First-principles data

Q: What does PBEsol give for LaRhSi3 [I4mm] (remark: without LO-TO splitting)?
A: The highest zone-center phonon is 368 cm⁻¹.

Q: What does optB88-vdW give for Rh [P63/mmc]?
A: The density of states within about 0.2 eV of the Fermi level is 1.450 states/eV per atom and the mean Fermi velocity is 4.246 10⁵ m/s.

Q: What does HISS give for Cu1 Nd1 Si1 [P6_3/mmc]?
A: The magnetic moment is 1.01 μB per atom.

Q: What does PBEsol give for Ga1 Si1 Zr6 [Pm-3]?
A: The volume is 19.7 Å³ per atom.

Task: estimate the HSE06 result for SnZn4S5 [Imm2] (on the lattice of SnZn4Se5).
Answer: mean distance to the nearest neighbour 2.447 Å and mean distance from the S site to its first shell of neighbours 2.501 Å

Task: estimate the HSE06 result for Cu2 Ga1 Ge1 La1 [I4mm].
Answer: volume 18.5 Å³ per atom

Task: estimate the PET-OMAD-S (machine-learned potential) result for C1 Ti4 [I4_1/amd].
Answer: shear modulus (Hill average) 61.42 GPa, Young's modulus (Hill average) 161.5 GPa, elastic constant C11 274.4 GPa, elastic constant C12 79.03 GPa, elastic constant C13 98.60 GPa and elastic constant C33 209.8 GPa

Task: estimate the WC result for ordered Mg2Si0.5Ge0.5O4 [F-43m] (remark: doubtful: it includes the strain energy of another functional's geometry).
Answer: formation energy -2.64 eV per atom

Task: estimate the LDA result for F6 N1 O2 V1 [Cmmm] (at 2 gigapascals).
Answer: calculated band gap 3.19 eV

Task: estimate the HSE06 result for Cd2 S1 Se1 Te1 Zn1 [Imm2].
Answer: density 5.304 g/cm³, mean distance to the nearest neighbour 2.564 Å, mean distance from S to its 4 nearest neighbours 2.501 Å and mean distance from Se to its 4 nearest neighbours 2.580 Å

Task: estimate the PBEsol result for Al1 As2 In2 N1 [P3m1].
Answer: lowest optical phonon at the zone centre (negative if imaginary) 36.50 cm⁻¹

Q: What does PET-OMat-S (machine-learned potential) give for hexagonal ZrO [P-62m]?
A: The lowest optical phonon at the zone centre (negative if imaginary) is 191.7 cm⁻¹.

Task: estimate the PET-OMat-S (machine-learned potential) result for MgCd2S3 [Immm] (+1.5% shear strain between [010] and [001]).
Answer: energy relative to the unstrained cell 0.507 meV/atom and shear stress 0.538 GPa

Task: estimate the LDA result for Bi1 H6 Li1 [P312].
Answer: density of states within about 0.2 eV of the Fermi level 0.133 states/eV per atom

Q: What does OFR2 give for As1 Ga4 N1 P2 [Pmm2]?
A: The density of states within about 0.4 eV of the Fermi level is 0.024 states/eV per atom.

Task: estimate the SCAN+rVV10 result for ordered LiMg0.5Hg0.5F3 [R3] (remark: doubtful).
Answer: hole mass (harmonic mean over directions) 3.611 m_e